First-principles data

[HSE06] V_O + 2 H near the a-ZrO2/a-Al2O3 interface, 0.1 Å into the amorphous Al2O3 from interface 1 (remark: one site in one model; the glass itself may hold the carrier; this method missed its lab check): (0/-1) charge transition level above the VBM of amorphous ZrO2 = 4.59 eV